DFT results

formula & method & remark & ΔE_diss(0 K) [eV] \\
\hline
the gas-phase dissociation CClBr3⁻ → CBr3 + Cl⁻ & ωB97M-V//ωB97X-D3(BJ) & not checked against measurements & 0.81 \\